DFT results

(011)-oriented La3Th3Si4 surface (No. 38) / r2SCAN meta-GGA / surface energy: 1.1 J/m2
CdAl4As4S (No. 160) / DD-r2SCANH with spin-orbit coupling / offset of the lowest direct gap above the band gap computed with DD-r²SCANH: 0.14 eV
Ba2SrIr (No. 71) / r2SCAN meta-GGA / G-modulus: 9 GPa / E: 23 GPa
Fe9Ga7O24 (No. 1) / HSE06 hybrid DFT / theoretical E_g: 3.4 eV
ZrFe5Si3 (No. 11), double counting: fixed, bands: r2scan, kelvin: 600 / r2SCAN+DMFT at 600 K with a fixed double counting / magnetic-ion contribution to the states at the poorer edge of the DMFT gap (0 if there is no gap or a wide band sets it): 0.00 % / mean persistent Fe moment (DMFT): 0.80 μ_B
Li4SnSe4 (No. 62) / r2SCAN+rVV10 / formation energy per atom: -1.1 eV per atom
LiBeAsO4 (No. 82) / r2SCAN meta-GGA / compression modulus: 73 GPa
Ba2CdRuO6 (Fm-3m), u: 8.1, double counting: following, bands: pbesol, kelvin: 600 / PBEsol+DMFT at 600 K with U = 8.1 eV / magnetic-ion contribution to the states at the poorer edge of the DMFT gap (0 if there is no gap or a wide band sets it): 0.00 %
YP5 (No. 11) / derived from r2SCAN and from AFQMC on cohesion (with the RPA's size correction) / AFQMC cohesive energy density: 0.2108 eV/Å³
RbCO2F (No. 62) / diffusion Monte Carlo on cohesion (with LDA's fixed nodes, against r2SCAN) / diffusion Monte Carlo correction to the cohesive energy: -0.03 eV per atom
pyrochlore Lu2V2O7 (No. 227) / HSE06 hybrid DFT / theoretical E_g: 2.1 eV
ZrMn4Ni15 (No. 123) / r2SCAN meta-GGA (remark: the magnetic order is undecided) / magnetic moment per atom: 1.1 Bohr magnetons per atom